Within optB88-vdW, tetragonal ScNbMoGa (space group P4mm) is found to have a heat of formation of -0.28 eV/atom. Within SevenNet-l3i5 (machine-learned potential), tetragonal B2CTe (space group I-42d) (remark: doubtful: it relaxed to a cell whose proportions differ from the given one's by over 8%) is found to have a heat of formation of 0.33 eV/atom. tetragonal BeO (beryllia) (space group P42/mnm) was studied in SevenNet-0 (machine-learned potential), where its heat of formation equals -2.76 eV/atom. As measured, BeO (wurtzite, P63mc) has a formation enthalpy of -609.6 kJ/mol (298 K). Within r2SCAN, Sc2MoN4 (space group Fddd) is found to have a heat of formation of -1.28 eV/atom. rhombohedral LaScS2 (space group R3m) was studied in AM05, where its heat of formation equals -1.94 eV/atom. Within r2SCAN, orthorhombic Pb2GeSi (space group I212121) is found to have a heat of formation of 0.27 eV/atom. cubic Cs3AuO (caesium auride oxide) (space group Pm-3m) was studied in PBEsol, where its heat of formation equals -0.65 eV/atom. Within r2SCAN+D3(BJ), Pt3In2S2 (space group R-3m) is found to have a heat of formation of -0.51 eV/atom. Ga2Al2PBi3 (space group Amm2) was studied in PET-OMat-S (machine-learned potential), where its heat of formation equals 0.00 eV/atom. Within PBEsol, tetragonal KNaMgTe2 (space group I-4m2) is found to have a heat of formation of -0.89 eV/atom. trigonal Ti4S2Se5Te (space group P3m1) was studied in r2SCAN+D3(BJ), where its heat of formation equals -1.31 eV/atom. rhombohedral SrRuCdH6 (space group R3m) was studied in PET-OMat-S+D3(BJ) (machine-learned potential), where its heat of formation equals -0.32 eV/atom. rhombohedral In3GaAlAs5 (space group R3m) was studied in r2SCAN+D4 (remark: doubtful: it includes the strain energy of another functional's geometry), where its heat of formation equals -0.41 eV/atom. cubic NbIrTiAl (space group F-43m) was studied in PBEsol (remark: not the ground state), where its heat of formation equals -0.45 eV/atom. triclinic Si3GeTe4I4 (space group P1) was studied in PET-MAD-S 1.6+D3(BJ) (machine-learned potential), where its heat of formation equals -0.33 eV/atom. triclinic ZnTlAlSe2STe (space group P1) was studied in r2SCAN+rVV10, where its heat of formation equals -0.65 eV/atom.